| Formula | Symmetry | Theory | Density of states within about 0.2 eV of the Fermi level [states/eV per atom] |
|---|---|---|---|
| Nb3B4 | No. 71 | r2SCAN-L | 0.301 |